Simulation summary

formula  method  Al Hirshfeld charge (first product) [e]  newly formed O–H bond distance in product 2 [Å]  Mayer bond order of the new O-H bond in the second product  Hirshfeld charge at the O center of the second product [e]
the gas-phase abstraction Al(CH3CH(CH3)O)(CH3)2 + OH → Al(CH3CH(CH3)O)(CH2)(CH3) + H2O  ωB97X-D3(BJ)  0.58  0.96  1.00  -0.33